DFT results

r²SCAN predicts that hexagonal Co3Y2Si (P6_3/mmc) has an interband ε_2 at 3 eV of 15 and an interband ε_2 at 5 eV of 8.1.

r²SCAN gives Sr2Rh2Ga (C2/c) an interband ε_2 at 3 eV of 9.6 and an interband ε_2 at 5 eV of 3.9.

r²SCAN predicts that monoclinic PdSc6P2S3 (C2/m) has an interband ε_2 at 0.5 eV of 51, an interband ε_2 at 0.75 eV of 32, an interband ε_2 at 1 eV of 25, an interband ε_2 at 1.25 eV of 18, an interband ε_2 at 1.5 eV of 11 and an interband ε_2 at 2 eV of 6.7.

r²SCAN gives hexagonal Zn3Au2Hf (P6/mmm) an interband ε_2 at 0.5 eV of 32, an interband ε_2 at 0.75 eV of 35, an interband ε_2 at 1 eV of 56, an interband ε_2 at 1.25 eV of 34, an interband ε_2 at 1.5 eV of 23 and an interband ε_2 at 2 eV of 15.

r²SCAN predicts that tetragonal SnMnAu2 (P4/mmm) has an interband ε_2 at 3 eV of 12 and an interband ε_2 at 5 eV of 5.7.

r²SCAN predicts that tetragonal ZnScY2O (P4/mmm) has an interband ε_2 at 3 eV of 8.6 and an interband ε_2 at 5 eV of 5.0.

r²SCAN+rVV10 predicts that rhombohedral Pt3Se4 (R-3m) has an interband ε_2 at 0.5 eV of 18, an interband ε_2 at 0.75 eV of 22, an interband ε_2 at 1 eV of 39, an interband ε_2 at 1.25 eV of 37, an interband ε_2 at 1.5 eV of 32 and an interband ε_2 at 2 eV of 24.

r²SCAN predicts that TbGa6 (P4/nbm) has an interband ε_2 at 3 eV of 29 and an interband ε_2 at 5 eV of 6.3.

r²SCAN predicts that rhombohedral Al7Ag2Y2Sr (R-3m) has an interband ε_2 at 0.5 eV of 43, an interband ε_2 at 0.75 eV of 34, an interband ε_2 at 1 eV of 26, an interband ε_2 at 1.25 eV of 27, an interband ε_2 at 1.5 eV of 26 and an interband ε_2 at 2 eV of 26.

r²SCAN gives cubic Cd3NaRb4F12 (Im-3m) an interband ε_2 at 0.5 eV of 0.83, an interband ε_2 at 0.75 eV of 0.23, an interband ε_2 at 1 eV of 0.49, an interband ε_2 at 1.25 eV of 0.96, an interband ε_2 at 1.5 eV of 0.72 and an interband ε_2 at 2 eV of 0.79.

r²SCAN predicts that orthorhombic CuLa3N (Pnma) has an interband ε_2 at 3 eV of 5.9 and an interband ε_2 at 5 eV of 6.0.

r²SCAN gives tetragonal Al9GaMg2 (P4/mmm) an interband ε_2 at 3 eV of 6.6 and an interband ε_2 at 5 eV of 1.3.

r²SCAN gives DyPdZn (P-62m) an interband ε_2 at 0.5 eV of 109, an interband ε_2 at 0.75 eV of 68, an interband ε_2 at 1 eV of 35, an interband ε_2 at 1.25 eV of 26, an interband ε_2 at 1.5 eV of 18 and an interband ε_2 at 2 eV of 12.

r²SCAN+rVV10 gives orthorhombic Bi5Y4Ca (Immm) an interband ε_2 at 3 eV of 12 and an interband ε_2 at 5 eV of 8.4.

r²SCAN predicts that Y2Bi2O7 (Fd-3m) has an interband ε_2 at 0.5 eV of 1.4, an interband ε_2 at 0.75 eV of 0.05, an interband ε_2 at 1 eV of 0.01, an interband ε_2 at 1.25 eV of 0.01, an interband ε_2 at 1.5 eV of 0.00 and an interband ε_2 at 2 eV of 0.46.

r²SCAN predicts that orthorhombic GaTaZr (Ima2) has an interband ε_2 at 3 eV of 15 and an interband ε_2 at 5 eV of 9.9.

r²SCAN+rVV10 predicts that monoclinic Ba6AsSe2Cl3 (C2/m) has an interband ε_2 at 0.5 eV of 0.39, an interband ε_2 at 0.75 eV of 0.29, an interband ε_2 at 1 eV of 0.22, an interband ε_2 at 1.25 eV of 0.17, an interband ε_2 at 1.5 eV of 0.16 and an interband ε_2 at 2 eV of 0.18.

r²SCAN predicts that rhombohedral GaCuNiCa (R3m) has an interband ε_2 at 0.5 eV of 22, an interband ε_2 at 0.75 eV of 9.1, an interband ε_2 at 1 eV of 7.8, an interband ε_2 at 1.25 eV of 12, an interband ε_2 at 1.5 eV of 9.1 and an interband ε_2 at 2 eV of 8.2.

r²SCAN gives trigonal Pt2MgYGe2 (P-3m1) an interband ε_2 at 3 eV of 11 and an interband ε_2 at 5 eV of 8.5.

r²SCAN predicts that D019 Al3Ce has an interband ε_2 at 3 eV of 14 and an interband ε_2 at 5 eV of 8.7.

r²SCAN gives LaPdCuAl2 (P4/nmm) an interband ε_2 at 3 eV of 6.5 and an interband ε_2 at 5 eV of 7.7.

r²SCAN gives monoclinic NbTi2ScN4 (P2/m) an interband ε_2 at 3 eV of 2.2 and an interband ε_2 at 5 eV of 6.2.

r²SCAN predicts that tetragonal SnPt2 (I4/mmm) has an interband ε_2 at 3 eV of 11 and an interband ε_2 at 5 eV of 6.0.

r²SCAN gives cubic ZnAu2Y (Fm-3m) an interband ε_2 at 0.5 eV of 81, an interband ε_2 at 0.75 eV of 46, an interband ε_2 at 1 eV of 32, an interband ε_2 at 1.25 eV of 20, an interband ε_2 at 1.5 eV of 11 and an interband ε_2 at 2 eV of 7.0.